DFT results

## Ta(NMe2)5 adsorbed on β-Si3N4(0001) with 6.0 NH2 and 6.0 NH per nm², coverage 0.67 per nm², intact
rev-vdW-DF2//r²SCAN+rVV10 results
remark: not checked against measurements
electronic adsorption energy ΔE_ads, exothermic negative: -0.59 eV

## adsorbed Zn(C2H5)2 on Rh(111) with preadsorbed Cl at 6.0 atoms/nm², 1.01 nm² cell
r²SCAN+rVV10//rev-vdW-DF2 results
remark: the same calculation in rev-vdW-DF2 missed its lab check on clean surfaces; the slab's lower magnetic state isn't used
adsorbate binding energy (negative = attractive): -1.01 eV

## PF3 adsorbed on Ir(111) precovered with 5.0 P per nm², 1.61 nm² cell
optB88-vdW//rev-vdW-DF2 results
remark: the same calculation in rev-vdW-DF2 missed its lab check on clean surfaces; the surface itself rearranges; the layer rearranges into a higher form than its reference, and a lower one may exist
adsorbate binding energy (negative = attractive): -1.40 eV

## SiH2Cl2 adsorbed on Ni/Si-terminated NiSi(111) precovered with 0.6 iPr-dad per nm², 1.54 nm² cell, iPr-dad: 1,4-diisopropyl-1,4-diazabutadiene
optB88-vdW//rev-vdW-DF2 results
remark: the same calculation in rev-vdW-DF2 missed its lab check on clean surfaces
adsorbate binding energy (negative = attractive): -0.56 eV

## SiMe(OMe)3 adsorbed on hydroxylated α-Al2O3(0001), with 15.3 bridging OH per nm², coverage 0.73 per nm², intact
RPBE-D3//r²SCAN+rVV10 results
remark: not checked against measurements
electronic adsorption energy ΔE_ads, exothermic negative: -0.87 eV

## trimethyl(pyrrolidino)silane adsorbed on bare TiN(100), coverage 0.86 per nm², intact
rev-vdW-DF2 results
remark: the same calculation in r2SCAN+rVV10 missed its lab check
electronic adsorption energy ΔE_ads, exothermic negative: -0.98 eV

## pyridine adsorbed on Si(100)-(2×1), with one NH2 and one H on each dimer, and every NH2 on the same side of the row, coverage 0.85 per nm², intact
rev-vdW-DF2//r²SCAN+rVV10 results
remark: not checked against measurements
electronic adsorption energy ΔE_ads, exothermic negative: -0.49 eV

## SiH3 on the bare molybdenum (110) surface, coverage 0.89 per nm², intact
rev-vdW-DF2 results
remark: the same calculation in r2SCAN+rVV10 missed its lab check; at best metastable, as a reacted form is lower in r2SCAN+rVV10
electronic adsorption energy ΔE_ads, exothermic negative: -3.79 eV

## TiCl4/freestanding 1L-MoS2 with V_S in the top S plane at a concentration of 1 per 16 sites of that plane, coverage 0.72 per nm², intact
RPA@PBEsol//r²SCAN+rVV10 results
remark: not checked against measurements
electronic adsorption energy ΔE_ads, exothermic negative: -0.44 eV

## (CH3)2NNH2 adsorbed on Mo/N-terminated β-Mo2N(001)
optB88-vdW//rev-vdW-DF2 results
remark: the same calculation in rev-vdW-DF2 missed its lab check
adsorbate binding energy (negative = attractive): -1.90 eV
formation energy relative to CH4(g), NH3(g) and H2(g): 1.48 eV

## SiF2I2 adsorbed on δ-Ni2Si(100) (b < a < c setting) with Ni termination
RPBE//rev-vdW-DF2 results
remark: the same calculation in rev-vdW-DF2 missed its lab check
adsorbate binding energy (negative = attractive): -0.44 eV
formation energy relative to HF(g), SiH4(g), HI(g) and H2(g): -3.81 eV

## hexafluoroacetylacetone (enol) adsorbed on bare α-quartz SiO2(0001), closed by siloxane bridges, coverage 0.70 per nm², intact
rev-vdW-DF2//r²SCAN+rVV10 results
remark: not checked against measurements
electronic adsorption energy ΔE_ads, exothermic negative: -0.45 eV

## adsorbed C2H6 on hydroxylated hexagonal-phase La2O3(0001) with a hydroxyl density of 10.0 OH nm⁻², coverage 0.83 per nm², intact
ωB97M-V//r²SCAN+rVV10 results
remark: not checked against measurements; one of several forms of this termination; the surface is metastable, as it has a lower form
electronic adsorption energy ΔE_ads, exothermic negative: -0.35 eV

## WF3 adsorbed on Si-terminated tetragonal WSi2(112)
RPBE//rev-vdW-DF2 results
remark: the same calculation in rev-vdW-DF2 missed its lab check; some starts fell apart, so it may be short-lived
adsorbate binding energy (negative = attractive): -2.87 eV
E_form (ref. W(s), HF(g), H2(g)): -1.05 eV

## AlCl3 adsorbed on the mixed aluminum/nickel-terminated (110) face of NiAl already covered with 7.5 chlorine atoms per square nanometer, 0.94 nm² cell
r²SCAN+rVV10//rev-vdW-DF2 results
remark: the same calculation in rev-vdW-DF2 missed its lab check on clean surfaces; the layer rearranges into a higher form than its reference, and a lower one may exist; an adsorbed state may be short-lived
adsorbate binding energy (negative = attractive): -0.63 eV
change in adsorption energy relative to the clean surface (positive = weaker binding): 1.20 eV

## NH3 on Ge(100)(2×1) with a single SH and a single H on each dimer, the SH groups aligned on one side of the row, coverage 0.78 per nm², intact
rev-vdW-DF2//r²SCAN+rVV10 results
remark: not checked against measurements
electronic adsorption energy ΔE_ads, exothermic negative: -0.40 eV

## SiHMe3 adsorbed on bare cubic TaN(100), distorted, coverage 0.65 per nm², intact
vdW-DF2 results
remark: the same calculation in r2SCAN+rVV10 missed its lab check; the thin slab distorts; the surface is metastable, as it has a lower form; at best metastable, as a reacted form is lower in r2SCAN+rVV10
electronic adsorption energy ΔE_ads, exothermic negative: -0.65 eV

## pyridine adsorbed on bare monoclinic ZrO2(-111), coverage 0.75 per nm², intact
RPBE-D3//r²SCAN+rVV10 results
electronic adsorption energy ΔE_ads, exothermic negative: -1.23 eV

## MoCl5 on the clean bixbyite Y2O3(111) surface, coverage 0.52 per nm², intact
RPBE-D3//r²SCAN+rVV10 results
remark: not checked against measurements; at best metastable, as a reacted form is lower in r2SCAN+rVV10
electronic adsorption energy ΔE_ads, exothermic negative: -3.82 eV

## CpH on the Hf/N-terminated HfN(100) surface
r²SCAN+rVV10//rev-vdW-DF2 results
remark: the same calculation in rev-vdW-DF2 missed its lab check; the program warned about an electronic state
adsorbate binding energy (negative = attractive): -2.26 eV
formation energy ΔEf with respect to gaseous CH4 and H2: 4.50 eV

## PhSH adsorbed on W(110), with half a layer of O in threefold hollows (2×1), coverage 0.88 per nm², intact
r²SCAN+rVV10 results
remark: not checked against measurements
electronic adsorption energy ΔE_ads, exothermic negative: -1.33 eV

## Al(CH3)3 adsorbed on Al-terminated θ-CuAl2(001) precovered with 1.6 hfac per nm², 1.83 nm² cell, hfac: hexafluoroacetylacetonate
rev-vdW-DF2 results
remark: this method missed its lab check on clean surfaces; the surface itself rearranges
adsorbate binding energy (negative = attractive): -0.92 eV

## H2O adsorbed on fluorinated bixbyite In2O3(111), with 10.1 F per nm², coverage 0.56 per nm², intact
ωB97M-V//r²SCAN+rVV10 results
remark: not checked against measurements; one of several forms of this termination; a bond of the surface opens
electronic adsorption energy ΔE_ads, exothermic negative: -1.41 eV

## tetrakis(dimethylamido)hafnium adsorbed on bare Ta(110), coverage 0.81 per nm², intact
r²SCAN+rVV10 results
remark: this method missed its lab check
electronic adsorption energy ΔE_ads, exothermic negative: -3.52 eV

## tBuOH adsorbed on bare Ru(0001), coverage 0.99 per nm², intact
rev-vdW-DF2 results
remark: the same calculation in r2SCAN+rVV10 missed its lab check
electronic adsorption energy ΔE_ads, exothermic negative: -0.89 eV

## AlMe3 adsorbed on AlN(0001), with OH on three in four of the top Al atoms and H2O on the rest, coverage 1.00 per nm², intact
rev-vdW-DF2//r²SCAN+rVV10 results
remark: not checked against measurements; the slab has an unscreened polarization field; counts from the monomer, though the vapour can be largely dimers; the surface is metastable, as it has a lower form
electronic adsorption energy ΔE_ads, exothermic negative: -1.15 eV

## EtOH adsorbed on bare β-Ga2O3(010), coverage 0.73 per nm², intact
rev-vdW-DF2//r²SCAN+rVV10 results
remark: the surface is metastable, as it has a lower form
electronic adsorption energy ΔE_ads, exothermic negative: -1.76 eV

## (3-aminopropyl)triethoxysilane adsorbed on amorphous Si2N2O with 1.7 NH2, 3.4 OH and 3.4 NH per nm², coverage 0.85 per nm², intact
r²SCAN+rVV10 results
remark: not checked against measurements; one small patch, and a learned potential made the glass; the surface is metastable, as it has a lower form
electronic adsorption energy ΔE_ads, exothermic negative: -1.52 eV

## Cu(hfac)(cod) adsorbed on Cu(111), cod: 1,5-cyclooctadiene, hfac: hexafluoroacetylacetonate
RPBE//rev-vdW-DF2 results
remark: the same calculation in rev-vdW-DF2 missed its lab check; some starts fell apart, so it may be short-lived
adsorbate binding energy (negative = attractive): 0.80 eV
formation energy w.r.t. Cu(s) + CH4(g) + H2O(g) + HF(g) + H2(g): 21.69 eV

## CO on a fluorinated rutile TiO2(110) slab with 5.2 terminal and 5.2 bridging F per square nanometre, coverage 0.87 per nm², intact
HSE06-D3//r²SCAN+rVV10 results
remark: not checked against measurements; depends on the slab's thickness; the surface is metastable, as it has a lower form
electronic adsorption energy ΔE_ads, exothermic negative: -0.18 eV

## InMe3 adsorbed on Si0.5Ge0.5(100), with OH on each dimer's Si and H on its Ge, on alternate sides of the row, coverage 0.82 per nm², intact
RPBE-D3//r²SCAN+rVV10 results
remark: not checked against measurements; one random arrangement of the alloy; at best metastable, as a reacted form is lower in r2SCAN+rVV10
electronic adsorption energy ΔE_ads, exothermic negative: -0.84 eV

## HF/hydroxylated wz-ZnO(0001) with a bridging OH coverage of 5.6 nm⁻², coverage 0.92 per nm², intact
r²SCAN+rVV10 results
remark: not checked against measurements; the slab has an unscreened polarization field; at best metastable, as a reacted form is lower in r2SCAN+rVV10
electronic adsorption energy ΔE_ads, exothermic negative: -0.57 eV